First-principles data

| compound | space group | system | theory | remark | result |
|---|---|---|---|---|---|
| V$_2$SbS | R3m, rhombohedral | - | BLYP | doubtful: it includes the strain energy of another functional's geometry | formation energy -0.11 eV/atom |
| ScNbMoGa | P4mm | - | HISS | without LO-TO splitting | highest optical phonon frequency at Γ 293 cm⁻¹ |
| In$_5$P$_2$AsN$_2$ | R3m, rhombohedral | - | HSE06 | - | calculated band gap 0.00 eV |
| Bi$_2$YLa | R$\bar{3}$m, rhombohedral | +0.5% biaxial strain parallel to (10$\bar{1}$0) | r2SCAN+SOC | - | DOS within ~0.2 eV of E$_F$ 0.151 states/eV per atom; average v$_F$ 6.052 10⁵ m/s; ΔE vs. the undeformed cell 0.495 meV per atom; average in-plane normal stress (+ tensile, − compressive) 0.466 GPa |
| ordered PbGe$_{0.4}$Si$_{0.6}$ | R3m, rhombohedral | - | HSE06 | - | DOS within ~0.2 eV of E$_F$ 0.395 states/eV per atom |
| Co$_2$CsP$_2$ | I4/mmm, tetragonal | - | GAM | - | elastic stiffness coefficient c$_{33}$ 76.26 GPa; elastic stiffness coefficient c$_{44}$ 25.37 GPa; polycrystalline Poisson's ratio ν (Hill average) 0.242; longitudinal wave speed c$_L$ in a polycrystal 4.320 km s⁻¹; transverse sound velocity v$_t$ of the polycrystalline aggregate 2.519 km s⁻¹; Debye temperature from elastic constants 304.6 K |
| Al$_2$Be$_2$Si$_2$P$_3$N$_3$ | P1, triclinic | - | PBEsol+D3(BJ) | doubtful: it includes the strain energy of another functional's geometry | formation energy -0.66 eV/atom |
| Ge$_2$MgS$_2$Te | P3m1, trigonal | - | PBEsol | - | theoretical density 4.690 g cm⁻³; avg. NN distance r$_{NN}$ 2.657 Å; lattice parameter a 3.920 Å; lattice constant c 9.611 Å; average distance from the Mg site to its 3 nearest neighbors 2.538 Å |
| Nb$_2$Hf$_2$CN$_3$ | Cmmm, orthorhombic | - | PBEsol+DMFT | - | largest local d moment surviving at long times in the paramagnet 0.116 μ_B; maximum equal-time d-shell moment 1.616 μ_B; mass enhancement m*/m 1.079 |
| Cu$_2$MgSiS$_2$Te$_2$ | C2, monoclinic | - | optB88-vdW | - | cell volume per atom 23.9 A^3/atom |
| Zr2PdAl3 | R-3m | -1.5% uniaxial strain along [1-100] | EAM (force field) | doubtful: it relaxed to a cell whose proportions differ from the given one's by over 8% | ΔE vs. the undeformed cell 1.234 meV per atom; applied uniaxial stress (σ > 0 for tension) -1.473 GPa |
| SrMg2Si2 | I4/mmm | - | r²SCAN | - | 300 K lattice-scattering resistivity in the basal plane 49.43 μΩ cm; c-axis electron-phonon resistivity at 300 K 38.07 μΩ cm; e-ph coupling constant 0.284; electronic MFP λ$_e$ (T = 300 K) 9.918 nm |
| Pd2In3 | P-3m1 | -2.4% biaxial strain in the (0001) plane | TM | - | cell volume per atom 19.1 A^3/atom |
| Au2ZnGa2 | P-3m1 | - | LDA | - | DOS within ~0.2 eV of E$_F$ 0.273 states/eV per atom |
| ZnCuHfSc | P4mm, tetragonal | - | r²SCAN | - | DOS within ~0.2 eV of E$_F$ 0.941 states/eV per atom; free-carrier plasma energy averaged over all directions 3.522 eV; ħω_p,ab 3.350 eV; c-axis Drude plasma frequency 3.843 eV; orientation-averaged ρλ product 14.53 10⁻¹⁶ Ω m²; in-plane ρλ product 17.17 10⁻¹⁶ Ω m² |
| In$_3$P$_2$Sb | Cm, monoclinic | - | AK13 | - | calculated band gap 0.41 eV |
| InMnCo$_2$ | Fm$\bar{3}$m, cubic | - | r²SCAN | - | lowest zone-center optical phonon frequency (negative if imaginary) 172.2 cm⁻¹ |
| ZnPtAs | F-43m | - | r²SCAN | without LO-TO splitting | highest optical phonon frequency at Γ 158 cm⁻¹ |
| Al$_8$As$_7$N | F$\bar{4}$3m, cubic | - | r²SCAN | - | cell volume per atom 20.9 A^3/atom |
| PbBaSr$_2$S$_4$ | P2/m, monoclinic | - | PET-OMAD-S (machine-learned potential) | - | lowest zone-center optical phonon frequency (negative if imaginary) 37.15 cm⁻¹ |
| Al$_2$NP | P$\bar{4}$m2, tetragonal | - | PET-OMAD-S (machine-learned potential) | - | elastic stiffness coefficient c$_{44}$ 78.37 GPa; polycrystalline Poisson's ratio ν (Hill average) 0.274; theoretical Vickers hardness (H$_v$, empirical model) 9.905 GPa; longitudinal wave speed c$_L$ in a polycrystal 8.707 km s⁻¹; transverse sound velocity v$_t$ of the polycrystalline aggregate 4.857 km s⁻¹; Debye temperature from elastic constants 656.2 K |
| TiGeO$_4$ | I$\bar{4}$m2, tetragonal | - | HSE06 | - | lattice parameter a 3.692 Å; lattice constant c 9.614 Å; theoretical density 4.675 g cm⁻³; avg. NN distance r$_{NN}$ 1.892 Å; shortest Ge nearest-neighbour distance 1.885 Å; longest center-to-vertex distance in the Ge coordination polyhedron 1.890 Å |
| trirutile-type magnesium ditantalate | - | +1.6% axial strain along [110] at fixed cross-section | r²SCAN | without LO-TO splitting | highest optical phonon frequency at Γ 878 cm⁻¹ |
| Sr$_4$N$_2$HCl | R$\bar{3}$m, rhombohedral | - | optPBE-vdW | - | formation energy -1.22 eV/atom |